At the r2SCAN+rVV10 level, PbZnIn2Br6 [R-3] shows a field gradient Vzz (In) of 0.59 ×10²¹ V/m², a field gradient's asymmetry (In) of 0.00, a quadrupole coupling size (In) of 11.0 MHz, a highest NQR line (In) of 1.83 MHz, a field gradient Vzz (Br) of 19.9 ×10²¹ V/m² and a field gradient's asymmetry (Br) of 0.03. According to DFT-r2SCAN, huntite-type YGa3(BO3)4 [R32] has an electrons per atom (filled shells, B 2p) of 1.0, a band centre from the valence band top (filled shells, B 2p) of -4.56 eV, an electrons per atom (filled shells, O 2p) of 4.9 and a band centre from the valence band top (filled shells, O 2p) of -2.90 eV. According to DFT-r2SCAN, LiMgInF<sub>6</sub> [#102] has a nearest neighbours (Mg–F) of 1.98 Å, a nearest neighbours (Li–F) of 2.04 Å and a nearest neighbours (In–F) of 2.07 Å. At the DFT-r2SCAN level, FeCo<sub>5</sub> [#123] shows a wavelength (dip in reflectance) of 400 nm and a reflectance (dip in reflectance) of 56 %. At the r2SCAN+rVV10 level, C<sub>5</sub>H<sub>6</sub>NO<sub>3</sub>P [#33] shows a mean Bader charge (C) of 0.09 e, a mean Bader charge (H) of 0.30 e, a mean Bader charge (P) of 3.70 e, a mean Bader charge (O) of -1.51 e and a mean Bader charge (N) of -1.39 e. According to r2SCAN+U+rVV10, C<sub>4</sub>H<sub>20</sub>Cl<sub>4</sub>CoN<sub>2</sub>O<sub>4</sub> [#2] has a mean Bader basin volume (N) of 12.3 Å³, a mean Bader basin volume (H) of 3.9 Å³, a mean Bader basin volume (Co) of 9.6 Å³, a mean Bader basin volume (C) of 7.6 Å³, a mean Bader basin volume (O) of 15.0 Å³ and a mean Bader basin volume (Cl) of 32.4 Å³. According to DFT-r2SCAN, Mg<sub>3</sub>Rh<sub>2</sub>Cu [#123] has a colour CIELAB (L*) of 84, a colour CIELAB (a*) of -1, a colour CIELAB (b*) of 6 and a colour CIELAB (C*) of 6. According to DFT-r2SCAN, Zr<sub>4</sub>ZnC<sub>2</sub> [#63] has a nearest neighbours (Zr–C) of 2.29 Å and a nearest neighbours (Zr–Zn) of 2.70 Å.